DFT results

We ran DFT-r2SCAN on NdB4 [P4/mbm] and found that its absorptive part of the interband relative permittivity at 3 eV is 7.7 and its absorptive part of the interband relative permittivity at 5 eV is 9.2.